{"compound": "4H-SiC", "system": "complex formed by a substitutional vanadium impurity at the silicon site and a substitutional beryllium impurity at the silicon site, 4H polytype, charge 0, spin 1/2, on the hexagonal site of Si and the quasi-cubic site of Si, about C1 symmetry, nucleus: C with 4 Si at 1.89 to 1.90 Å, 2.97 Å from the atom with the most spin", "method": "r2SCAN on HSE06 geometries", "atomic spin population (Voronoi partitioning) [electrons]": 0.066}
{"compound": "Ni(CO)₂* dissociation to Ni(CO)* + CO* on NiAl(100)-Al", "method": "RPBE//rev-vdW-DF2", "remark": "this method puts whole depositions too far uphill", "ΔE of reaction with adsorbates at infinite separation [eV]": 0.09}
{"compound": "non-crystalline MgSiO₃", "system": "one N2 molecule, at one cell's lowest site, centred 2.6 Å from the nearest atom of the undisturbed glass, closest contact N to Mg 2.19 Å, at rest", "method": "r2SCAN+rVV10", "remark": "a learned potential made the glass; bonds of the glass change", "q_Bader(molecule) [e]": -0.07, "intramolecular bond length [Å]": 1.112, "displacement of the most displaced atom of the amorphous host [Å]": 0.69, "strain energy E_strain of the host glass [eV]": 0.17}
{"compound": "non-crystalline In-Ga oxide of metal composition In:Ga = 2:1", "system": "O atom (bonded to 2 In and 1 Ga; 3.69 Å from the defect) at interstitial H (charge -1; as a hydroxyl; nearest metals In at 2.6 Å, In at 2.8 Å, In at 2.8 Å, In at 2.8 Å and Ga at 2.8 Å)", "method": "LAK on r2SCAN geometries", "remark": "such values missed their lab check; a learned potential made the glass; metals trap two of the electrons, and in HSE06 such forms are almost never as stable as charge +1; includes a lasting rearrangement of the glass", "¹⁷O C_Q [MHz]": 4.50}